Compound	Theory	Remark	Binding energy (positive if they attract) (between neutral defects) [eV]
P on N's site beside a vacancy of N in free-standing monolayer h-BN	hybrid DFT (HSE06)	depends on the cell's size; not checked against measurements	1.24